DFT results

* TiPdGe (space group P6̄2m, #189), under uniaxial strain of -2% in the [112̄0] direction: DFT-PBEsol DOS within ~0.2 eV of EF 0.513 states/eV per atom, elastic strain energy 3.513 meV atom⁻¹, tension-positive uniaxial stress -3.484 GPa
* SC16 gallium monoarsenide (space group Pa3̄, #205), under biaxial strain of +3% in the (111) plane: DFT (LDA) elastic strain energy 16.38 meV atom⁻¹, half-trace of the in-plane stress tensor (compression negative) 4.115 GPa
* cubic Ag2O (space group Pn-3m), +1.6% biaxial strain in the (001) plane, other dimensions held: MACE-MPA-0+D3(BJ) (machine-learned potential) min. optical phonon freq. at Γ (imag. as negative) 26.74 1/cm
* Mo3Sb2 (space group R-3m): DFT-r2SCAN DOS within ~0.2 eV of EF 0.659 states/eV per atom